Computed values

| formula | symmetry | theory | density of states within about 0.2 eV of the Fermi level [states/eV per atom] |
|---|---|---|---|
| cubic Y<sub>3</sub>HfO | Pm-3m | r2SCAN+SOC | 1.154 |